First-principles data

At the RPA@r2SCAN level, Ru₂GeSi (Fm-3m) shows an energy of formation of -0.38 eV per atom.

At the HSE06 hybrid DFT level, SrLaAuSTe₂ (Cmcm) (+0.8% (001) biaxial strain) shows a calculated smallest direct gap of 1.444 eV.

At the SevenNet-l3i5 (machine-learned potential) level, La₂PTe (R-3m) shows an elastic constant C44 of 43.61 GPa, a Poisson's ratio (Hill average) of 0.287, a longitudinal speed of sound in a polycrystal of 4.129 km/s, a transverse speed of sound in a polycrystal of 2.257 km/s and an elastic Debye temperature of 238.5 K.

At the SOGGA level, RbVOBr2Cl2 (C2) shows an energy of formation of -1.52 eV per atom.

According to r2SCAN meta-GGA, Zr2TiPt (P4/mmm) (on the lattice of Zr2TiNi) has a density of states within about 0.2 eV of the Fermi level of 0.866 states/eV per atom and a mean Fermi velocity of 3.035 10⁵ m/s.

According to SCAN, InGa₃P₃As (Amm2) (uniaxial [001] strain of +1%, laterally clamped) has a calculated smallest direct gap of 1.027 eV.

According to HSE06 hybrid DFT, Sc₆Al₂NO (Fm-3m) has a volume of 16.8 Å³ per atom.

At the DFT-LDA level, Cd₂Zn₅O₇ (R3m) (remark: doubtful: it includes the strain energy of another functional's geometry) shows an energy of formation of -1.53 eV per atom.

At the DD-RSH-CAM level, LiCuGa₂Se₂S₂ (C2) (-2.4% (010) biaxial strain) shows a calculated smallest direct gap of 3.102 eV.

According to DFT (PBEsol), AlBN₂ (P-4m2) has a volume of 8.1 Å³ per atom.

According to DFT (PBEsol), Zn₂Ge₂P₃As (C2) (remark: without LO-TO splitting) has a top optical phonon of 377 cm⁻¹.

At the DFT-LDA level, Ga₃PAsSb (Cm) shows a calculated band gap of 0.00 eV.

According to r2SCAN meta-GGA, Al2Te2S (P1) (remark: doubtful) has a hole mass (harmonic mean over directions) of 0.792 m_e.

According to DFT (PBEsol), TiRhSn (P6₃/mmc) (lattice fixed to that of TiRhGe) has a density of states within about 0.2 eV of the Fermi level of 0.610 states/eV per atom, a Drude plasma energy (mean over directions) of 5.637 eV, a Drude plasma energy (in the basal plane) of 4.015 eV, a Drude plasma energy (along c) of 7.943 eV, a resistivity times mean free path, ρλ (mean over directions) of 8.581 10⁻¹⁶ Ω m² and a resistivity times mean free path, ρλ (in the basal plane) of 16.72 10⁻¹⁶ Ω m².

At the SevenNet-0 (machine-learned potential) level, MgLaNO (Pmc2₁) shows a bulk modulus of 81 GPa.

According to r2SCAN meta-GGA, TaTiN₂ (P321) has a resistivity at 300 K of 46.4 μΩ cm.